Si(111) with a full layer of H, one on each top Si atom, etch step (*Si)GeH3 + HF(g) → *SiH + GeH3F(g) (HF breaking the last Ge-Si back bond), 1.15 nm^2 surface supercell
functional: r2SCAN+rVV10
r(Ge-F) at the TS, bond formed: 2.07 angstrom
r(Si-H) at the TS, bond formed: 1.73 angstrom
fluorine-hydrogen distance in the transition-state geometry, for the bond that breaks: 1.29 angstrom
germanium-silicon distance in the transition-state geometry, for the bond that breaks: 2.81 angstrom
minimum possible magnitude of the TS imaginary frequency: 1001 cm-1